Simulation summary

Compound & System & Theory & Remark & Result \\
\hline
surface reaction CH$_{3}$NH$_{2}$_ads → CH$_{3}$NH_ads + H_ads on Al$_{3}$Sc(111), Al/Sc termination & - & r2SCAN+rVV10//rev-vdW-DF2 & the same calculation in rev-vdW-DF2 missed its lab check & activation energy (E$_{a}$) relative to the adsorbed reactant state 1.28 eV; transition-state energy relative to the gas-phase reactant 0.05 eV \\
reaction Al(N(CH3)2)(Me-amd)* → Al(Me-amd)* + N(CH3)2* on Al-terminated θ-CuAl2(001) & Me-amd: N,N'-dimethylacetamidinate & rev-vdW-DF2 & this method missed its lab check & activation energy (E$_{a}$) relative to the adsorbed reactant state 0.70 eV \\